- Ga1 N5 Sr6(10-11) surface in P6₃/mcm, a half-occupied layer of GaN termination above Sr, from the bulk band edges: HSE06 IP 2.94 eV
- Mg3NiO4 in Pm-3m, (310) surface, ending in Mg2O2 over MgNiO2, from the bulk band edges: r2SCAN+U IP 5.25 eV
- Hf1 S2(111) surface in Fd-3m, a half-occupied layer of Hf termination above 4 S, from the bulk band edges: r²SCAN IP 4.79 eV
- Br12 C1 Sc7(4-3-11) surface in R3, Br (out of ScBr) termination above Br, ScBr (out of Sc₂Br), Br (out of ScBr), Sc (out of Sc₂Br), Br, Br, ScBr, C, Br, Sc (out of ScBr) and Br, from the bulk band edges: r2SCAN+rVV10 IP 4.42 eV
- GdPS in Pnma, (101) surface, ending in Gd over Gd and S, from the bulk band edges: r²SCAN IP 4.06 eV
- Ba2 La1 Mo1 O6(11-1) surface in C2/m, O termination above Ba, from the bulk band edges: r2SCAN+U IP 2.50 eV
- wurtzite-kesterite Ag₂ZnSiS₄(011) surface, a half-occupied layer of Ag termination above Ag and S, from the bulk band edges: HSE06 IP 6.32 eV
- B1 Ba1 F2 Ga1 O3(10-10) surface in P6₃/m, a half-occupied layer of Ba termination above O, from the bulk band edges: HSE06 IP 7.28 eV
- T-YTaO₄(001) surface in I4₁/a, 2 O termination above YTa, from the bulk band edges: HSE06 IP 8.60 eV
- Cu1 Li2 O2(20-1) surface in C2/m, Li termination above O, from the bulk band edges: r²SCAN IP 3.31 eV
- filled skutterudite ThRu₄P₁₂(211) surface, P termination above ThRu (out of ThRu₂) and P, from the bulk band edges: r²SCAN IP 4.11 eV
- C₁₂H₂₄MgO₂(001) surface in P-1, H₂C termination above 3 H, from the bulk band edges: r2SCAN+rVV10 IP 3.91 eV
- Cu2InGaSe4 in I-4, (101) surface, ending in Cu over Se, from the bulk band edges: HSE06 IP 5.60 eV
- Cu2V2O7 in P-1, (1-10) surface, ending in Cu2O over 3 O, from the bulk band edges: r²SCAN IP 7.31 eV
- Co1 O4 Sb2(100) surface in P4₂/m, SbO₂ termination above Sb (out of Sb₂O₂) and O, from the bulk band edges: r2SCAN+U IP 6.58 eV
- O4 Rb2 U1(001) surface in I4/mmm, Rb termination above O, from the bulk band edges: HSE06 IP 4.54 eV
- K4 O7 P2(10-10) surface in P6₃/mmc, 2 K (out of K₂P₂O) termination above 2 O, P₂O (out of K₂P₂O) and 4 O, from the bulk band edges: HSE06 IP 5.86 eV
- B20 RuGe in P213, (100) surface, ending in Ru over Ge, from the bulk band edges: r²SCAN IP 4.66 eV
- B4 Bi1 Cr3 O12(11-23) surface in R32, O (out of BO) termination above a half-occupied layer of O and Cr, from the bulk band edges: HSE06 IP 6.53 eV
- Cu2 Ga1 In1 O4(10-11) surface in P-3m1, a half-occupied layer of In termination above O, from the bulk band edges: HSE06 IP 5.04 eV
- Cd1 S1 Se1 Zn1(10-12) surface in P3m1, a half-occupied layer of Cd termination above S, from the bulk band edges: HSE06 IP 6.75 eV
- C₁₈H₁₂F₄MnN₂O₆(10-1) surface in P-1, H (out of CH) termination above HO₂F (out of CH₂O₂F), F (out of CNF), C and 2 C, from the bulk band edges: r2SCAN+rVV10 IP 5.21 eV
- Sr2CuInO3S in P4/nmm, (102) surface, ending in O over In, SrO and Cu, from the bulk band edges: r²SCAN IP 3.37 eV
- In2 O6 Te1(11-20) surface in P321, In termination above 4 O, from the bulk band edges: HSE06 IP 7.72 eV
- CuIn2AsTe2 in I-4m2, (001) surface, ending in half a plane of Cu over Te, from the bulk band edges: HSE06 IP 5.06 eV
- BiHfSbO6 in P-31c, (0001) surface, ending in half a plane of Bi over 3 O, from the bulk band edges: r²SCAN IP 5.44 eV
- Co1 P3 Si3(100) surface in P2₁, a half-occupied layer of Si termination above 2 P, Si and Si, from the bulk band edges: HSE06 IP 5.72 eV
- Mn3 O8 P2(10-2) surface in P2₁/c, O termination above MnO, from the bulk band edges: r2SCAN+U IP 6.55 eV
- Ca1 O5 Sr4(110) surface in I4/m, SrO termination above SrO and CaO, from the bulk band edges: r²SCAN IP 3.74 eV
- CdZnSe2 in I-42d, (101) surface, ending in half a plane of Se over Zn, from the bulk band edges: r2SCAN+rVV10 IP 6.48 eV
- C13H14Cl2N2Pb in P21/m, (001) surface, ending in Cl over 2 H, from the bulk band edges: r2SCAN+rVV10 IP 5.82 eV
- NaHSeO4 in P21/c, (001) surface, ending in Na over O, from the bulk band edges: HSE06 IP 7.96 eV